At the r2SCAN on HSE06 geometries level, Co on Hf's site in monoclinic HfO2 [P21/c] (charge -1, spin 2, about C1 symmetry, nucleus: Hf with 7 O at 2.04 to 2.26 Å, 3.81 Å from the atom with the most spin) (remark: hardly checked against measurements for such a metal; the isotropic part lacks core polarization) shows an isotropic ¹⁷⁷Hf hyperfine coupling a of 6.44 MHz and an axial ¹⁷⁷Hf hyperfine coupling b (A∥ = a + 2b) of 0.53 MHz.
At the r²SCAN level, wurtzite AlN with 4.17% Mg on the cation sublattice and 4.17% O on the anion sublattice (fully relaxed, single Al$_{46}$Mg$_2$N$_{46}$O$_2$ SQS, single domain) (remark: not checked against measurements) shows an elastic constant C11 of 393 GPa, an elastic constant C12 of 136 GPa, an elastic constant C13 of 106 GPa, an elastic constant C33 of 364 GPa and an elastic constant C44 of 119 GPa.